Computed values

[rigid-ion Morse (force field)] Ba3Ti2SnO9 [No. 25], ε_[100] = +1.6%, uniaxial (remark: doubtful): elastic strain energy = 1.641 meV atom⁻¹, longitudinal stress in uniaxial tension (+) or compression (−) = 2.443 GPa
[MACE-MPA-0 (machine-learned potential)] PdAuAgIn [F-43m], +0.75% biaxial strain in the (111) plane: elastic strain energy = 1.125 meV atom⁻¹, ⟨σ∥⟩ (tension positive) = 1.320 GPa
[PET-OMAD-S (machine-learned potential)] Cd8SSeTe6 [No. 25], +1% (100) biaxial strain, out-of-plane dimension fixed: elastic strain energy = 1.905 meV atom⁻¹, ⟨σ∥⟩ (tension positive) = 0.931 GPa
[PET-OMat-S (machine-learned potential)] AgCuAu2Sn2 [No. 63], +2.4% (001) biaxial strain, out-of-plane dimension fixed: elastic strain energy = 11.80 meV atom⁻¹, ⟨σ∥⟩ (tension positive) = 3.631 GPa
[DFT (PBE)] BaSrTi2O6 [Amm2], +3% uniaxial strain along [010]: elastic strain energy = 6.200 meV atom⁻¹, longitudinal stress in uniaxial tension (+) or compression (−) = 5.196 GPa
[DFT (PBEsol)] 2H-AlP, ε_[1-100] = -2%, uniaxial: elastic strain energy = 3.133 meV atom⁻¹, longitudinal stress in uniaxial tension (+) or compression (−) = -2.428 GPa
[PET-OMat-S (machine-learned potential)] MnCo [No. 221], biaxially strained by -3% in the (111) plane: elastic strain energy = 26.02 meV atom⁻¹, ⟨σ∥⟩ (tension positive) = -12.96 GPa
[CHGNet 0.3.0 (machine-learned potential)] In2Te5 [No. 87], ε_[001] = +1.5%, uniaxial: elastic strain energy = 0.226 meV atom⁻¹, longitudinal stress in uniaxial tension (+) or compression (−) = 0.140 GPa
[rigid-ion Morse (force field)] SnGeSi2O8 [No. 65], +1.6% (001) biaxial strain, out-of-plane dimension fixed: elastic strain energy = 8.980 meV atom⁻¹, ⟨σ∥⟩ (tension positive) = 9.060 GPa
[r2SCAN meta-GGA] tetragonal BaTiO3 [P4mm], +1.2% biaxial strain in the (110) plane: elastic strain energy = 3.103 meV atom⁻¹, ⟨σ∥⟩ (tension positive) = 3.116 GPa
[DFT-LDA] WMo [No. 65], biaxially strained by +1.5% in the (010) plane (remark: doubtful): elastic strain energy = 10.62 meV atom⁻¹
[MACE-MPA-0 (machine-learned potential)] tetragonal Nb5Ge3, +2% (001) biaxial strain, out-of-plane dimension fixed: elastic strain energy = 19.57 meV atom⁻¹, ⟨σ∥⟩ (tension positive) = 8.735 GPa
[rigid-ion Morse (force field)] MgZnO2 [R-3m], -1% uniaxial strain along [1-100]: elastic strain energy = 0.805 meV atom⁻¹, longitudinal stress in uniaxial tension (+) or compression (−) = -2.779 GPa
[SevenNet-l3i5+D3(BJ) (machine-learned potential)] LiPS3 [No. 12], ε_[010] = +1%, uniaxial: elastic strain energy = 0.172 meV atom⁻¹, longitudinal stress in uniaxial tension (+) or compression (−) = 0.285 GPa
[PET-OMAD-S (machine-learned potential)] InAl2Sb3 [No. 156], ε_[1-100] = +1.5%, uniaxial: elastic strain energy = 1.482 meV atom⁻¹, longitudinal stress in uniaxial tension (+) or compression (−) = 0.994 GPa
[PET-OMat-S (machine-learned potential)] Na2TaNbO6 [No. 146], biaxially strained by +0.75% in the (0001) plane: elastic strain energy = 1.292 meV atom⁻¹, ⟨σ∥⟩ (tension positive) = 2.021 GPa
[PET-OMat-S (machine-learned potential)] LaCeH6 [No. 166], biaxially strained by -3.6% in the (11-20) plane: elastic strain energy = 13.43 meV atom⁻¹, ⟨σ∥⟩ (tension positive) = -5.998 GPa
[Buckingham (force field)] rutile (TiO2), +1% (001) biaxial strain, out-of-plane dimension fixed: elastic strain energy = 3.370 meV atom⁻¹, ⟨σ∥⟩ (tension positive) = 5.195 GPa
[DFT (PBE)] Ge3Si3N8 [No. 6], biaxially strained by -0.8% in the (001) plane: elastic strain energy = 1.899 meV atom⁻¹, ⟨σ∥⟩ (tension positive) = -3.144 GPa
[GFN1-xTB (tight binding)] WMoSe4 [No. 187], +2% (0001) biaxial strain, out-of-plane dimension fixed (remark: doubtful: it relaxed to a cell whose proportions differ from the given one's by over 8%): elastic strain energy = 8.395 meV atom⁻¹, ⟨σ∥⟩ (tension positive) = 3.368 GPa
[GFN1-xTB (tight binding)] Ti4MoC5 [R-3m], +0.5% uniaxial strain along [0001]: elastic strain energy = 0.235 meV atom⁻¹, longitudinal stress in uniaxial tension (+) or compression (−) = 1.373 GPa
[PET-OMat-S (machine-learned potential)] Li2SiO3 [No. 36], biaxially strained by -1.6% in the (100) plane: elastic strain energy = 2.502 meV atom⁻¹, ⟨σ∥⟩ (tension positive) = -2.525 GPa
[PBE+D3(BJ)] BiTe [P-3m1], -0.8% biaxial strain in the (0001) plane: elastic strain energy = 0.792 meV atom⁻¹, ⟨σ∥⟩ (tension positive) = -0.505 GPa
[WC] HfZrO4 [P-4m2], -1% biaxial strain in the (001) plane: elastic strain energy = 4.274 meV atom⁻¹, ⟨σ∥⟩ (tension positive) = -6.103 GPa